DFT results

compound; symmetry; case; method; net moment [μB/atom]
PtMn; P4/mmm; -; DFT (r2SCAN); 0.00
SrB2MnO6; R-3; ↑↑↓ spin order; DFT (r2SCAN); 0.10
CoSiPt4; Cmmm; -; DFT (PBEsol); 0.33
GdAg2In; Fm-3m; +6.75% shear strain between [110] and [001]; WC; 1.78